Calculations on an O atom (bonded to 1 In, 1 Ga and 2 Zn; 3.30 Å from the defect) at interstitial H (charge -1; as H on metal; nearest metals Ga at 1.7 Å, Zn at 1.7 Å, Zn at 3.4 Å, In at 3.6 Å and Zn at 3.6 Å) in low-density a-InGaZnO₄ (ρ = 4.75 g/cm³) with HSE06 on r2SCAN geometries (remark: such values missed their lab check; a learned potential made the glass; usually not the lowest form at this charge; the sign means little, as η is near 1) yield a C_Q (e²qQ/h) of ¹⁷O of -3.30 MHz.